According to r²SCAN, the TlCsTe(11$\bar{2}$0) surface [P3m1] (slab thickness = 14.9 Å) has a surface energy σ of 0.12 J m⁻².
According to MACE-MPA-0 (machine-learned potential), the NiIr$_{2}$(110) surface [Immm] (slab thickness = 13.0 Å) has a surface energy σ of 2.12 J m⁻².
According to MACE-MPA-0 (machine-learned potential), the MoNbCr$_{2}$N$_{4}$(11$\bar{2}$0) surface [P3m1] (slab thickness = 4.2 Å) has a surface energy σ of 1.96 J m⁻².
According to HSE06, the (311) surface of Sr2Rh [Fm-3m] (10.9 Å film) (remark: doubtful: it includes the strain energy of another functional's geometry) has a surface energy σ of 0.49 J m⁻².
According to PET-MAD-S 1.6 (machine-learned potential), the (11-20) surface of TiMo2RuN4 [P-3m1] (4.3 Å film) has a surface energy σ of 2.49 J m⁻².
At the LDA level, the AlAg$_{2}$Y(110) surface [Fm$\bar{3}$m] (slab thickness = 9.5 Å) (remark: doubtful: it includes the strain energy of another functional's geometry) shows a surface energy σ of 1.51 J m⁻².
According to HSE06, the TiHf$_{2}$Ge$_{2}$(101) surface [P4/mbm] (slab thickness = 9.8 Å) (remark: doubtful: it includes the strain energy of another functional's geometry) has a surface energy σ of 2.28 J m⁻².
At the HSE06 level, the (110) surface of Ti3RuPd4 [P4/mmm] (4.5 Å film) (remark: doubtful: it includes the strain energy of another functional's geometry) shows a surface energy σ of 1.82 J m⁻².
At the PET-OMAD-S (machine-learned potential) level, the PdRbCsSe$_{2}$(010) surface [Imm2] (slab thickness = 11.4 Å) shows a surface energy σ of 0.38 J m⁻².
According to HSE06, the TaAgRb$_{2}$S$_{4}$(010) surface [Fddd] (slab thickness = 13.5 Å) has a surface energy σ of 0.18 J m⁻².
At the r²SCAN level, the Al$_{5}$CuCo$_{4}$(101) surface [P4/mmm] (slab thickness = 11.1 Å) shows a surface energy σ of 2.40 J m⁻².
At the PET-OMat-S (machine-learned potential) level, the Zn$_{4}$NiMg$_{5}$(110) surface [P4/mmm] (slab thickness = 9.0 Å) (remark: doubtful: the cells may differ in a second way, such as a distortion that only some of them made, so their differences needn't come from the stated change) shows a surface energy σ of 0.73 J m⁻².
At the r²SCAN level, the Ag$_{2}$TeS$_{3}$(010) surface [Cc] (slab thickness = 5.7 Å) shows a surface energy σ of 0.22 J m⁻².
According to PBEsol, the (10-11) surface of Pd2Ni2Zn3 [R-3m] (7.0 Å film) has a surface energy σ of 1.80 J m⁻².
At the LDA level, the (110) surface of Pb2Sn2S3Se [P4mm] (11.7 Å film) (remark: doubtful: it includes the strain energy of another functional's geometry) shows a surface energy σ of 0.25 J m⁻².
At the r²SCAN+SOC level, the AlCu$_{5}$Pt$_{6}$(010) surface [Cmmm] (slab thickness = 11.7 Å) (remark: doubtful: it includes the strain energy of another functional's geometry) shows a surface energy σ of 1.98 J m⁻².